Computed values

According to r2SCAN on HSE06 geometries, Mg on Si's site next to Ti on Si's site in 4H-SiC (space group P63mc) (4H polytype, charge -1, spin 1/2, on the quasi-cubic site of Si and the quasi-cubic site of Si, about C1 symmetry, nucleus: Si with 4 C at 1.85 to 1.89 Å, 1.85 Å from the atom with the most spin, mean of 2 alike) (remark: the isotropic part lacks core polarization) has an isotropic ²⁹Si hyperfine coupling a of 26.1 MHz and an axial ²⁹Si hyperfine coupling b (A∥ = a + 2b) of 0.50 MHz.